r2SCAN run on TiV3C4 (space group I4/mmm) finished: ρ_calc = 5.62 g/cm³, signed distance to the hull of all other phases (positive above) = 62 meV/atom, atomization energy per atom = 6.78 eV per atom, electronic density of states at the Fermi level N(EF) = 0.50 per eV per atom
r2SCAN+U run on Cs6V2Cl5F7 (space group P4/mmm) finished: ρ_calc = 4.02 g/cm³, signed distance to the hull of all other phases (positive above) = 19 meV/atom
PBE run on La3V2N7 (space group I4/mmm) finished: ΔEf = -0.96 eV per atom
r2SCAN run on MgMnGa (space group Imma) finished: ρ_calc = 4.91 g/cm³, signed distance to the hull of all other phases (positive above) = -7 meV/atom, atomization energy per atom = 2.78 eV per atom, electronic density of states at the Fermi level N(EF) = 0.46 per eV per atom